Calculated properties

Within MACE-MPA-0 (machine-learned potential), ordered HfAuIn<sub>0.75</sub>Ga<sub>0.25</sub> in P-43m is found to have a shear modulus (Hill average) of 38.16 GPa, a Young's modulus (Hill average) of 101.9 GPa, a highest zone-centre vibration of the computed cell of 157.6 cm⁻¹, an energy of mixing from HfAuIn and HfAuGa in the F-43m structure of 8.277 meV/atom, a Poisson's ratio (Hill average) of 0.335 and a longitudinal speed of sound in a polycrystal of 3.593 km/s.

MnIr<sub>2</sub> in Cmmm (+3.6% uniaxial strain along [010]) was studied in SevenNet-l3i5 (machine-learned potential) (remark: without LO-TO splitting), where its highest zone-center phonon frequency equals 262 cm-1.